Simulation summary

With DFT (PBEsol), we obtain for the (11-20) surface of ScGaN2 in P3m1 (5.0 Å film) a valence band maximum below the vacuum level of 4.46 eV.

Calculations on a sheet of PbCdTe2 in R3m (1 layer) with vdW-DF-cx (remark: doubtful) yield a valence band maximum below the vacuum level of 5.58 eV.

Calculations on a (0001) slab of Si$_3$N$_4$ (about 7 Å thick) with r2SCAN meta-GGA yield a valence band maximum below the vacuum level of 6.00 eV.

With DFT (PBEsol), we obtain for an atomically thin sheet of W$_3$S$_5$Se (remark: doubtful) a valence band maximum below the vacuum level of 5.48 eV.

With DFT (PBE), we obtain for a (11$\bar{2}$0)-oriented surface of La$_2$ScFeO$_6$ in P$\bar{6}$m2 (3.8 Å film) (remark: not the ground state) a valence band maximum below the vacuum level of 3.38 eV.

With DFT (PBEsol), we obtain for a (110)-oriented surface of chalcopyrite CuGaSe$_2$ (8.0 Å film) a valence band maximum below the vacuum level of 5.20 eV.

When Nb2O5 (phase not stated) is measured, the ionisation energy is 7.79 eV. Calculations on the (010) surface of Nb2O5 in Pmmn (12.9 Å film) with DFT (PBE) yield a valence band maximum below the vacuum level of 5.79 eV.

With DFT-LDA, we obtain for a (010)-oriented surface of YScN$_2$ in C2/m (5.0 Å film) a valence band maximum below the vacuum level of 2.96 eV.

With DFT (PBE), we obtain for a (110) film of LiI (about 11 Å thick, with H for the outermost I) a valence band maximum below the vacuum level of 4.07 eV.

Calculations on a (010)-oriented surface of HfSnO$_4$ in P2$_1$/c (7.2 Å film) with DFT (PBE) yield a valence band maximum below the vacuum level of 7.70 eV.

With HSE06@PBE, we obtain for a (11$\bar{2}$0)-oriented surface of Ga$_2$PAs in P3m1 (7.8 Å film) a valence band maximum below the vacuum level of 5.72 eV.

Calculations on a (001)-oriented surface of BC8 Si (6.7 Å film, hydrogen-capped) with r2SCAN meta-GGA yield a valence band maximum below the vacuum level of 4.53 eV.